Simulation summary

## TiRu<sub>5</sub>Ga<sub>4</sub> (P4/mmm)
r²SCAN results
Ti 3d electron count per atom (filled states): 2.7
occupied Ti 3d band center relative to the Fermi level: -2.34 eV
Ru 4d electron count per atom (filled states): 7.5
occupied Ru 4d band center relative to the Fermi level: -2.14 eV
Ga 4s electron count per atom (filled states): 1.0
occupied Ga 4s band center relative to the Fermi level: -7.41 eV

## CaLa<sub>2</sub>Ni<sub>6</sub> (P6/mmm)
r²SCAN results
E<sub>form</sub>: -0.19 eV per atom